compound	symmetry	theory	remark	mixing energy relative to PbNbNO$_2$ and BaNbNO$_2$ in the I4cm structure [meV atom⁻¹]
BaPbNb$_2$N$_2$O$_4$	I4mm, no. 107	DFT (PBEsol)	doubtful: the cell and its end members may not have kept one structure	4.726